* NaLiTe (Pnma): DD-r2SCANH with spin-orbit coupling calculated bandgap 3.95 eV
* CaCo<sub>2</sub> (Fd-3m): r2SCAN heat of formation 0.18 eV atom⁻¹
* LiSrVO<sub>4</sub> (C2/m): r2SCAN magnetization M 0.00 Bohr magnetons per atom
* Li<sub>4</sub>AlOsO<sub>6</sub> (C2): r2SCAN magnetization M 0.00 Bohr magnetons per atom
* LaFe<sub>2</sub>Ge<sub>2</sub> (I4/mmm): r2SCAN highest magnetic moment on any atom 2.86 μ_B, saturation magnetization 0.69 T, magnitude of the spin polarisation P at the Fermi energy 41 %, E(lowest non-FM order) − E(FM) 12 meV per magnetic atom
* PbSnBr<sub>4</sub> (Pmc2<sub>1</sub>): r2SCAN+rVV10 heat of formation -0.94 eV atom⁻¹
* Hg2O (C2/c): r2SCAN+rVV10 B<sub>0</sub> 46 GPa
* V<sub>2</sub>SiB<sub>2</sub> (Pmmn), no spin: PBE D<sub>calc</sub> 5.20 g/cm^3, cohesive energy E<sub>c</sub> 6.26 eV atom⁻¹, density of states at the Fermi level 0.32 per eV per atom
* NaSc2NbO6 (sodium scandium niobium oxide) (R3): r2SCANh heat of formation -3.30 eV atom⁻¹
* AsClF4 (Cmcm): r2SCAN+D4 heat of formation -1.92 eV atom⁻¹
* LiZnMn<sub>2</sub>Te<sub>4</sub> (I-4): PBE magnetization M 1.12 Bohr magnetons per atom
* KCrVF<sub>6</sub> (Pmmm): r2SCAN+U magnetization M 0.06 Bohr magnetons per atom